First-principles data

ScHfNO2 in Imma, #74, at 2.5 GPa by vdW-DF-cx → theoretical lowest direct bandgap 0.565 eV
zirconium tungsten hafnium carbide ZrW2HfC4 in C2/m, #12, at the lattice parameters of ZrW2TaC4 by DFT (r2SCAN) → average DOS within approximately ±0.2 eV of the Fermi level 0.269 states/eV per atom
SnIBr2 in C2/m, #12, (001) biaxial strain, ε = -3% by DFT (LDA) → theoretical band gap 1.76 eV
magnesium silver molybdenum selenide MgAg2MoSe4 in I-4, #82 by DFT (r2SCAN) (remark: not the ground state) → orientationally averaged effective hole mass (harmonic average) 1.233 m0, isotropic shear modulus μ (Hill approximation) 11.76 GPa, Hill-averaged Young's modulus 32.82 GPa, elastic tensor component C11 64.07 GPa, elastic tensor component C12 46.16 GPa, elastic tensor component C13 47.18 GPa
intermetallic RhCu7 in Fm-3m, #225, (001) biaxial strain, ε = +2% by DFT (LDA) → volume per atom 11.4 A^3/atom
Mg3Al2SiO8 in Cm by hybrid DFT (HSE06) → theoretical lowest direct bandgap 5.440 eV
Pb2CaB6O12 in R-3, #148 by MACE-MPA-0 (machine-learned potential) → isotropic shear modulus μ (Hill approximation) 22.91 GPa, Hill-averaged Young's modulus 57.45 GPa, elastic tensor component C11 119.5 GPa, elastic tensor component C12 31.74 GPa, elastic tensor component C13 6.04 GPa, elastic tensor component C33 56.26 GPa
Si5Ge3Sn2 in Cm, #8, uniaxially strained by +1.5% along [001] by DFT (r2SCAN) → maximum first-shell Sn–neighbour separation r_max 2.640 Å, average lateral strain -0.237 %
CsMg3ZnPAs2 in Pmm2, #25, (010) biaxial strain, ε = -1.5% by r2SCAN+rVV10 → CBM effective mass 0.33 m0
iron monosilicide in P6/mmm, #191 by MACE-MPA-0 (machine-learned potential) → volume per atom 13.2 A^3/atom
CH7Ga3O in P-1, #2 by rVV10 → ΔHf 0.08 eV/atom
WCrSi4C6 in P3m1 by DFT (PBEsol) → average DOS within approximately ±0.4 eV of the Fermi level 0.280 states/eV per atom, spin polarization ratio near the Fermi energy 15.67 %, largest atomic spin magnetic moment 1.887 μ_B
intermetallic Ni3Au2Zn3 in P-4m2, #115, +1.5% strain along the [001] axis, no transverse cell relaxation by DFT (r2SCAN) → theoretical band gap 0.00 eV
scandium aluminum silicide ScAlSi2 in P-3m1, #164 by hybrid DFT (HSE06) → volume per atom 17.7 A^3/atom
intermetallic Fe3Pd3Pt2Ni2 in Pm, #6 by DFT (r2SCAN) → magnetization M 1.25 μB/atom
IrRhSi2 in P21/m, +1% biaxial strain in the (010) plane by WC (remark: doubtful: the average over energy may be far from the value at the Fermi level itself, and can even change the other way) → average DOS within approximately ±0.2 eV of the Fermi level 0.322 states/eV per atom
TiAlO3 in Pnma, +3% uniaxial strain along [010] by vdW-DF2 → average DOS within approximately ±0.4 eV of the Fermi level 0.399 states/eV per atom, spin polarization ratio near the Fermi energy 96.06 %, largest atomic spin magnetic moment 0.909 μ_B
AgAlO2 in P63/mmc, +2.4% biaxial strain in the (11-20) plane by HSE06+BSE → median energy of optical transitions 5.021 eV
vanadium molybdenum telluride V2MoTe6 in P-6m2, #187 by r2SCAN+rVV10 → magnetization M 0.22 μB/atom
MgCdZn2O4 in I-42m by MACE-MPA-0 (machine-learned potential) → ΔHf -1.75 eV/atom
CdZrN2 in I41/amd, on the lattice of MgZrN2 by HSEsol → theoretical band gap 1.12 eV
Nb3VO8F4 in Pmm2 by DFT (PBEsol) → CBM effective mass 1.02 m0
scandium manganese germanide ScMnGe in P4/nmm, #129 by DFT (LDA) (remark: without LO-TO splitting) → highest optical phonon frequency at Γ 296 cm-1
potassium indium gallium telluride K2InGaTe4 in I-4, #82, 33% unlike-species pairs, I-4 ordering by DFT (r2SCAN) → ΔHf -0.82 eV/atom